First-principles data

Cu2S (space group I4132), element: Cu, temperature: 600, vacancies: 0 by PET-MAD corrected by r2SCAN, by classical dynamics → log₁₀ D*_Cu (600 K, perfect crystal, value or upper limit) -4.93 log₁₀ of cm²/s, log₁₀ σ_Cu (ionic, 600 K, perfect crystal, MD with DFT-corrected potential, value or upper limit) 0.53 S/cm, activation energy of copper self-diffusion in the defect-free crystal from molecular dynamics with a DFT-corrected interatomic potential 0.17 eV